| Formula | Space group | System | Functional | Remark | Result |
|---|---|---|---|---|---|
| BeGa2SiN4 | I-42m, tetragonal | - | RPA@r2SCAN | - | energy of formation -0.94 eV per atom |
| RbCdGaBr6 | P312, trigonal | - | PBEsol | - | bulk modulus 15 GPa |
| AlNb2W3 | P2/m, monoclinic | - | PET-MAD-S 1.6 (machine-learned potential) | - | volume 16.3 Å³ per atom |
| hexagonal niobium diboride | - | under +2.4% shear between [11-20] and [0001] | HSE06 | without LO-TO splitting | top optical phonon 820 cm⁻¹ |
| Sr4Ti3O10 | I4/mmm, tetragonal | +0.5% biaxial strain parallel to (001) | AM05 | - | calculated smallest direct gap 2.115 eV |
| MgZn7S2O6 | P3m1 | - | PBEsol | - | hole mass (harmonic mean over directions) 0.526 m_e; shear modulus (Hill average) 35.78 GPa; Young's modulus (Hill average) 97.41 GPa; elastic constant C11 163.3 GPa; elastic constant C12 96.99 GPa; elastic constant C13 87.48 GPa |
| HgCd4STe4 | R3m, rhombohedral | +1.6% biaxial strain parallel to (0001) | PBEsol | - | calculated band gap 0.00 eV |
| Nb2TiAu2 | I4/mmm, tetragonal | - | HSE06 | - | lowest optical phonon at the zone centre (negative if imaginary) 94.94 cm⁻¹ |
| Al6As5Sb | C222, orthorhombic | - | LDA | - | hole mass (harmonic mean over directions) 0.254 m_e |
| Al3P2As | C222, orthorhombic | - | PBEsol | - | longitudinal speed of sound in a polycrystal 7.016 km/s; transverse speed of sound in a polycrystal 3.915 km/s; elastic Debye temperature 468.7 K |
| Hf2RuZn | P4/mmm, tetragonal | - | AM05 | - | energy of formation -0.47 eV per atom |
| SrCaAg2Zn2Si4 | C222, orthorhombic | - | HSE06 | - | density of states within about 0.2 eV of the Fermi level 0.183 states/eV per atom |
| PdCu3 | Pmm2, orthorhombic | - | r²SCAN | - | density of states within about 0.2 eV of the Fermi level 0.300 states/eV per atom; mean Fermi velocity 7.645 10⁵ m/s; Drude plasma energy (mean over directions) 6.673 eV; resistivity times mean free path, ρλ (mean over directions) 9.287 10⁻¹⁶ Ω m² |
| NaAgCdSiTe4 | I-4, tetragonal | same cell size and shape as NaAgZnSiTe4 | HISS | - | lowest optical phonon at the zone centre (negative if imaginary) 13.25 cm⁻¹ |
| Ca5MgSe6 | Cm, monoclinic | - | PBEsol | - | mean electronic relative permittivity 4.121; long-wavelength refractive index (mean over directions) 2.030 |
| SiI4 (silicon tetraiodide) | I-42m, tetragonal | - | PET-MAD-S 1.6+D3(BJ) (machine-learned potential) | without LO-TO splitting | top optical phonon 386 cm⁻¹ |